Computed values

* NbZr (P4/nmm): HSE03 calculated band gap 0.00 eV
* Ba$_2$OPo (P4/nmm): AM05 mean electronic relative permittivity 5.957, long-wavelength refractive index (mean over directions) 2.441, birefringence (extraordinary less ordinary index) -0.137
* Sr2PbO4-type SnCd$_2$O$_4$, strained +3.6% in shear between [001] and [010]: HSE06 lowest optical phonon at the zone centre (negative if imaginary) 76.16 cm⁻¹
* SrNi2As2 (I4/mmm), +1.5% biaxial strain in the (100) plane: HSE06 lowest optical phonon at the zone centre (negative if imaginary) -25.02 cm⁻¹
* AlGaBAs$_3$ (P3m1), at 5 GPa: r2SCAN change in volume -5.124 %
* Au3GaAlSb5 (R3m), on the lattice of In3GaAlSb5: MS0 calculated band gap 0.00 eV
* AlZn$_2$CaSi (I$\bar{4}$m2): PBEsol (remark: without LO-TO splitting) top optical phonon 274 cm⁻¹
* Pt$_3$YP (P4mm), biaxially strained by -1% in the (001) plane: LDA (VWN) density of states within about 0.2 eV of the Fermi level 0.420 states/eV per atom
* Heusler GaNi$_2$Ti (Fm$\bar{3}$m): PET-OMAD-S (machine-learned potential) shear modulus (Hill average) 50.27 GPa, Young's modulus (Hill average) 137.2 GPa, elastic constant C11 194.4 GPa, elastic constant C12 156.9 GPa, elastic constant C44 94.89 GPa, Poisson's ratio (Hill average) 0.365
* ordered CoNiAs$_{0.5}$P$_{0.5}$ (Imma): PBEsol (remark: doubtful: the average over energy may be far from the value at the Fermi level itself, and can even change the other way) density of states within about 0.4 eV of the Fermi level 0.455 states/eV per atom
* PdLaGeN (P4/nmm): HSE06 (remark: doubtful: it includes the strain energy of another functional's geometry) energy of formation -1.02 eV per atom
* VHf$_3$P$_4$ (P3m1), lattice parameters set to Hf$_3$TiP$_4$ values: r2SCAN density of states within about 0.2 eV of the Fermi level 0.459 states/eV per atom, spin polarisation near the Fermi level 43.12 %, largest spin moment on one atom 1.754 μB